Simulation summary

rhombohedral HgY (space group R-3m)
functional: DFT (PBEsol)
formation energy per atom: -0.4 eV per atom

ordered Hf0.8Zr0.2S2, freestanding sheet
functional: LAK
electron affinity (EA): 5.1 eV